Computed values

formula	system	theory	remark	initial-state adsorption energy E_ad (negative for binding) [eV]	ΔE_rxn from isolated reactants to product [eV]	reaction energy ΔE at the best site identified (product minus isolated reactants) [eV]
fluorine-covered α-cristobalite SiO₂(101) at 4.9 F atoms/nm²	etch step (*O)3SiF + H(g) → (*O)2SiF• + *OH (H• breaking the Si-O back bond, from the O side), supercell cross-section 1.63 nm²	r2SCAN+rVV10	not checked against measurements	-0.08	0.97	0.70